Relaxed structures from a DFT study of the gas-phase protolysis Rh(hfac)(CO)2 + HN(CH3)2 → Rh(N(CH3)2)(CO)2 + Hhfac; Hhfac: hexafluoroacetylacetone (enol), hfac: hexafluoroacetylacetonate

They can include metastable forms and fragments. Learned potentials proposed many of the starting structures.

The reactants' complex (9 C, 6 F, 8 H, 1 N, 4 O and 1 Rh atoms, singlet), relaxed in ωB97X-D3(BJ):
29
pbc="F F F"
Rh -0.666 1.302 0.642
C -1.911 0.84 1.972
O -2.676 0.537 2.756
C -0.212 2.833 1.558
O 0.076 3.787 2.115
O 1.436 -0.642 0.458
C 0.989 -1.751 0.728
C -0.288 -2.296 0.362
H -0.486 -3.346 0.568
C -1.257 -1.545 -0.268
O -1.258 -0.298 -0.547
C -2.554 -2.241 -0.727
F -3.615 -1.691 -0.105
F -2.729 -2.08 -2.051
F -2.573 -3.559 -0.471
C 1.892 -2.701 1.569
F 3.115 -2.197 1.74
F 2.016 -3.906 0.976
F 1.346 -2.901 2.786
C -0.058 2.235 -2.137
H -0.941 1.617 -2.346
H -0.383 3.26 -1.908
H 0.595 2.257 -3.026
N 0.655 1.68 -0.973
H 0.888 0.704 -1.153
C 1.911 2.39 -0.686
H 1.692 3.433 -0.416
H 2.575 2.388 -1.567
H 2.419 1.894 0.151
